[DFT-r2SCAN] ZnO in the wurtzite structure, (0001) film at -2% biaxial strain, single domain (remark: not checked against measurements): stiffness coefficient C11 = 214 GPa, stiffness coefficient C12 = 137 GPa, stiffness coefficient C13 = 123 GPa, stiffness coefficient C33 = 263 GPa, stiffness coefficient C44 = 33 GPa
[r2SCAN+rVV10 on rescaled rev-vdW-DF2 geometries] one O atom filling a single Nb vacancy 4.1 Å beneath the Si-terminated (101̄2) facet of NbSi₂, O relaxes off the site (remark: the same calculation in rev-vdW-DF2 missed its lab check on pure metals): formation energy of substitutional O on the Nb site relative to H₂O(g) − H₂(g) and Nb(s) = 4.36 eV
[r2SCAN+rVV10] bare Ru(0001), tricarbonyl(trimethylenemethane)ruthenium adsorbed on a full inhibitor layer of butanethiol (bound by BuSH → C4H9S* + ½ H2; 5.7 per nm²), less one molecule per cell,, 1.57 nm² cell (remark: not checked against measurements; the adsorbed precursor has a lower state, perhaps behind a barrier): adsorption energy of the intact molecule, negative when bound = -0.52 eV
[DFT-HSE06] oxygen vacancy occupied by one hydrogen atom in low-density amorphous InGaZnO₄ (ρ = 5.53 g/cm³), mean over 3 sites with 1 Ga + 2 Zn around the site (remark: a learned potential made the glass; not checked against measurements): reaction energy per H for filling the vacancy from H₂ gas (negative = favorable), charge state 0 when empty and +1 when filled, Fermi level at the CBM = -0.54 eV, reaction energy per H for filling the vacancy from H₂ gas (negative = favorable), charge state +2 when empty and +1 when filled, Fermi level at the CBM = -0.34 eV
[harmonic transition-state theory on r2SCAN+rVV10//rev-vdW-DF2] dissociation of adsorbed HCOOH into adsorbed CHOH and O on W(110) (remark: the same calculation in rev-vdW-DF2 missed its lab check on barriers): log₁₀ of the forward rate constant kf (s⁻¹) at 200 °C = 9.8, log₁₀ of the forward rate constant kf (s⁻¹) at 300 °C = 10.4, log₁₀ of the forward rate constant kf (s⁻¹) at 400 °C = 10.8, log10 of the reverse rate coefficient in s⁻¹ per surface site at 300 °C, for unit coverages of the reacting species = -2.8, reactive sticking coefficient at 300 °C (log10) = 0.0
[rev-vdW-DF2] W in place of one Si atom 4.2 Å below the Si-terminated MnP-type RhSi(011) surface, axes b < a < c (remark: a whole plane shifted sideways, so it may depend on the slab's size): height h of W above the top atoms of the bare surface = -4.21 Å, W off-centering distance = 0.46 Å, shortest W–Rh distance = 2.41 Å, shortest W–Si distance = 2.78 Å, AIM atomic charge q_W = 1.04 e, maximum host-atom displacement = 0.53 Å
[r2SCAN+rVV10] clean TiN (100) facet, (1-ethyl-1,4-cyclohexadiene)(ethylbenzene)ruthenium adsorbed, 1.16 nm² cell (remark: a lower, reacted state exists; crowded by its periodic images): Δμ per cell on adsorption (positive for positive end outward) = 0.21 e Å, adsorption-induced work function change = -0.35 eV, zero-point energy correction to the adsorption energy = -0.02 eV, harmonic adsorption entropy at 250 °C and 1 bar = -197 J/(mol K)
[DFT-r2SCAN] tetragonal rutile tin dioxide, F(O)-Zn(Sn) associate, charge -1: avg. Bader charge (4 O sites, 3.2 Å from defect center) = -1.29 e, avg. Bader charge (2 O sites, 3.9 Å from defect center) = -1.29 e, Bader charge on a single Sn atom at 4.0 Å from the defect centre = 2.58 e, Bader charge on a single O atom at 4.0 Å from the defect centre = -1.29 e, Bader charge on a single Sn atom at 4.1 Å from the defect centre = 2.57 e, Bader charge on a single Sn atom at 4.6 Å from the defect centre = 2.58 e
[binary-encounter-Bethe (BEB) theory on Hartree-Fock orbitals with an ωB97M-V threshold] gaseous Si(nBu)Cl2, name: butyldichlorosilicon (remark: not checked against measurements): total electron ionization cross section at 10 eV = 0.291 Å², total electron ionization cross section at 12 eV = 0.563 Å², total electron ionization cross section at 15 eV = 2.20 Å², total electron ionization cross section at 20 eV = 6.65 Å², total electron ionization cross section at 30 eV = 13.1 Å², total electron ionization cross section at 50 eV = 18.4 Å²
[LAK + Landauer transport] H at the Σ11 (113)[1-10] symmetric tilt grain boundary in fcc Rh, interstitial, 1.19 solute atoms per nm² (remark: the same calculation in r2SCAN missed its lab check on pure metals' clean boundaries; may not be converged): excess specific resistance relative to the clean boundary = 0.005 fΩ m², specific resistance (resistance × area) = 0.191 fΩ m², mean reflection coefficient for electrons = 31.2 %, conductance per area from the Landauer formula = 1.637 ×10¹⁵ S/m²
[r2SCAN+rVV10] Pca2₁ HfO₂ with 3.12% Ca on cation sites, compensated by vacancies on 1.56% of O sites, (111) film at 0% biaxial strain, one quasi-random Hf31CaO63 cell, uniform polarization reversal through the tetragonal structure (remark: this method missed its lab check; real films switch at far lower fields): intrinsic coercive field for forward switching, from the steepest slope of the energy path = 15.6 MV/cm, intrinsic Ec from the steepest slope of the path (backward) = 13.1 MV/cm
[PBEsol (partly with r2SCAN force constants) + T-matrix and Boltzmann transport] cubic boron arsenide, F(As), neutral, F relaxed off the site, 1e20 defects/cm³ (remark: the same calculation in r2SCAN missed its lab check; from a small supercell, whose images affect the defect strongly): thermal conductivity (lattice part, 200 K) = 131 W/(m·K), thermal conductivity (lattice part, 400 K) = 79.7 W/(m·K), thermal conductivity (lattice part, 600 K) = 63.5 W/(m·K)
[r2SCAN ΔSCF] amorphous In-Ga-Zn oxide (In:Ga:Zn = 3:1:2), In atom (neighbours O at 2.06, 2.12, 2.16 and 2.18 Å; H at 1.87 Å; nearest metal Zn at 3.08 Å; 1.87 Å from the defect) at an O vacancy holding one H (charge +1; as H on metal; the missing O was bonded to 3 In; nearest metals In at 2.1 Å, In at 2.2 Å, In at 2.6 Å, Zn at 3.3 Å and Zn at 3.5 Å) (remark: not checked against measurements; a learned potential made the glass; without the cell's charged background, about 0.2 eV higher per unit of positive charge): In 3d binding energy relative to the average for indium in the defect-free film = -0.08 eV
[transition-state theory on rev-vdW-DF2//r2SCAN+rVV10] amorphous Al₂O₃ surface bearing 7.2 OH groups per nm², reaction OH* + ethanedithiol → C2H5S2* + H2O (ethanedithiol = 1,2-ethanedithiol), 1.11 nm² cell, gas at 10 Pa (remark: this method missed its lab check on sticking probabilities; one patch of a glass that a learned potential made; the slab has a lower form): Arrhenius activation energy for reaction from the adsorbed state (250 °C) = 0.54 eV, log10 of the forward rate constant from the adsorbed state (s⁻¹) at 250 °C = 6.2, log10 of the reverse rate constant in s⁻¹ at 250 °C = 11.1, log10 of the fraction of impinging molecules that react at 250 °C = -3.3
[transition-state theory on rev-vdW-DF2//r2SCAN+rVV10] amorphous SiO₂ containing 1.4 free OH per nm², ligand transfer O* + SOCl2 → O-SOCl* + Cl*, which hands Cl to a top Si atom (originally bonded to 4 O), 1.45 nm² cell (remark: not checked against measurements; one patch of a glass that a learned potential made; the barrier may be largely the molecule's release from another site; the site is in a strained three-membered ring; the surface is metastable, as it has a lower form): log10 of the reaction rate per free site (s⁻¹) from the gas at 1 Torr and 150 °C = -10.8, log10 of the reaction rate per free site (s⁻¹) from the gas at 1 Torr and 250 °C = -8.7, log10 of the reaction rate per free site (s⁻¹) from the gas at 1 Torr and 350 °C = -7.2, log10 k_ads→TS (s⁻¹) at 150 °C, adsorbed state as reactant = -4.8, log10 k_ads→TS (s⁻¹) at 250 °C, adsorbed state as reactant = -1.3, log10 k_ads→TS (s⁻¹) at 350 °C, adsorbed state as reactant = 1.0
[harmonic transition-state theory on RPBE//rev-vdW-DF2] the reaction SiH(CH3)3* → Si(CH3)3* + H* on Co(0001) (remark: the path may rise further; it probably has a faster way to split; only an estimate, as no saddle converged; the reactant is unbound in this method, so this means little): log₁₀ of the forward rate constant kf (s⁻¹) at 200 °C = 4.6, log₁₀ of the forward rate constant kf (s⁻¹) at 300 °C = 5.8, log₁₀ of the forward rate constant kf (s⁻¹) at 400 °C = 6.7
[ωB97X-D3(BJ)] gaseous CoI(CO)⁺, quartet, cation of: carbonyliodocobalt (remark: a ground state's spin is unsure): zero point energy (ZPE) = 0.222 eV, lowest normal-mode frequency (harmonic) = 45 cm-1, highest normal-mode frequency (harmonic) = 2332 cm-1
[DFT-r2SCAN] alpha-quartz germania (P3₁21), Vac(Ge), charge -2: Bader charge on a single O atom at 4.2 Å from the defect centre = -1.23 e, avg. Bader charge (2 O sites, 4.5 Å from defect center) = -1.27 e, Bader charge on a single O atom at 5.9 Å from the defect centre = -1.25 e, Bader charge on a single O atom at 6.0 Å from the defect centre = -1.26 e
[RPBE on rescaled r2SCAN geometries] niobium (Im3̄m), free-standing 1.83 nm thick (100) film, 11 atomic layers (remark: this method missed its lab check on elements' work functions): work function = 3.38 eV
[optB88-vdW//PBE0-D3(BJ)] gas-phase reaction Pt(acac)2 → Pt(CH3C(O)CHCO)(acac) + CH3, acac: acetylacetonate (remark: not checked against measurements): molar reaction enthalpy at 298 K = 295.3 kJ mol⁻¹
[PBE0-D3(BJ)/SMD//B3LYP-D4 with no outer waters] aqueous conversion of [Mg(C2O4)(H2O)4] (octahedral, singlet, ligand bound by 2 carboxyl O) to [Mg(C2O4)(H2O)3] (trigonal bipyramidal, singlet, ligand bound by 2 carboxyl O), balanced by liquid water; ligand, in any protonation state: oxalate (remark: not checked against measurements): standard Gibbs energy change at 25 °C = 10.0 kJ mol⁻¹
[PBE0-D3(BJ)] gas-phase reaction InMe2(OiPr) + H2O → InMe2(OH) + iPrOH (remark: not checked against measurements): enthalpy change of the reaction at 298 K = 2.0 kJ mol⁻¹, entropy of reaction, ΔS_rxn (T = 298 K, P = 1 bar) = 25 J/(mol K)
[LC-ωPBE-D3(BJ)/SMD//B3LYP-D4] reaction in water in which HF, acting with HCl, cleaves the Si–O bond of a Si(OH)₃-OSiH₃ cluster used to model SiO₂, 3 further explicit waters, etchant at 1 mol/L, its parts already together, associative path (remark: this method missed its lab check; the change with temperature is unreliable): log10 of the pseudo-first-order Eyring rate constant per bond in s⁻¹ at 80 °C and 1 mol/L preassociated etchant = 2.0
[r2SCAN-D4//ωB97X-D3(BJ)] intermediate in the gas-phase formation of TiBr₃Cl and AlBrCl₂ from TiBr₄ and AlCl₃ via ligand exchange, singlet, with both the old and the new bonds (remark: not checked against measurements): enthalpy relative to the separated reactants at 298 K = -46.7 kJ mol⁻¹
[ωB97X-D3(BJ)] the gas-phase protolysis Ni(acac)2 + CH3OH → Ni(CH3O)(acac) + Hacac, Hacac: acetylacetone (enol), acac: acetylacetonate: length of the hydrogen–oxygen bond that reacts in the second reactant = 0.96 Å, MBO(H–O) for the reacting bond in the second reactant = 0.98
[DFT-r2SCAN] cobalt disilicide (Fm3̄m), free-standing 0.6 nm diameter [100] nanowire, 12 atoms per repeat, as Co4Si8 (remark: this method missed its lab check on elements' work functions; partly reconstructed from the ideal cut; magnetic here, unlike the bulk, perhaps spuriously; counted from a Fermi level inside its gap): work function = 4.37 eV
[rev-vdW-DF2] SiH₂F₂ surface species on a NiSi₂(111) slab with silicon termination (remark: this method missed its lab check on binding energies): G_ads (harmonic), 10 Pa, 200 °C = 0.87 eV, G_ads (harmonic), 10 Pa, 300 °C = 1.08 eV, G_ads (harmonic), 10 Pa, 400 °C = 1.29 eV
[RPBE on r2SCAN geometries] the midpoint of the slip by 1/6[11-2] on (111) in a random fcc Ag0.917Al0.083 alloy, without segregation (remark: not checked against measurements): γ_GSF = 77.2 mJ/m²
[r2SCAN+rVV10] InMe3 adsorbed on hydroxylated monoclinic HfO2(-111), with 2.3 terminal OH, 2.3 bridging OH and 2.3 H2O per nm², coverage 0.76 per nm², intact (remark: a bond of the surface opens): Bader net charge on the adsorbed molecule or its fragments = -0.05 e, VL shift upon adsorption = 0.05 eV
[rev-vdW-DF2] adsorbed layer of B atoms on Mo(111), 1.2 nm² cell: work function for an areal density of 0.8 adsorbates per nm² = 4.36 eV, mean atoms-in-molecules (Bader) net charge per adsorbate at 0.8 per square nanometre = -0.78 e, work function for an areal density of 2.5 adsorbates per nm² = 4.47 eV, mean atoms-in-molecules (Bader) net charge per adsorbate at 2.5 per square nanometre = -0.56 e, work function for an areal density of 8.3 adsorbates per nm² = 4.94 eV, mean atoms-in-molecules (Bader) net charge per adsorbate at 8.3 per square nanometre = -0.53 e
[ωB97M-V//ωB97X-D3(BJ)] gas-phase dissociative electron attachment e⁻ + MoF5(SMe) → MoF5⁻ + SMe (remark: not checked against measurements; far from the other functionals): thermochemical threshold at 0 K = -2.27 eV
[CCSD(T)//ωB97X-D3(BJ)] gas-phase ion-pair formation e⁻ + CF3OCF=CF2 → CF3O⁻ + C2F3⁺ + e⁻, parent molecule: perfluoro(methyl vinyl ether) (remark: not checked against measurements; a ground state's spin is unsure): thermochemical threshold at 0 K = 10.43 eV